Calculated properties

Al6PAs5 [P-4m2] | GGA-PBEsol | lowest optical-branch frequency at the BZ center (negative for an imaginary mode) 63.75 cm^-1 | relative permittivity εr (electronic contribution, averaged over directions) 9.296 | lattice thermal conductivity (κxx + κyy + κzz)/3 at 300 K 42.71 W m-1 K-1 | κ_lat ⊥ c at 300 K 48.15 W m-1 K-1 | mean κ_lat of the monoisotopic crystal at T = 300 K 42.71 W m-1 K-1 | orientationally averaged refractive index in the long-wavelength limit 3.049
BaGe2O5 [#2] | r²SCAN | frequency of the highest optical mode at Γ in the computed cell 793.8 cm^-1
Bi2S2Se [#71] | r²SCAN | volume per atom 30.1 A^3/atom
AlAsGa2N2 [#156] | SCAN | density of electronic states g(E) within roughly 0.2 eV on either side of the Fermi level 0.134 states/eV per atom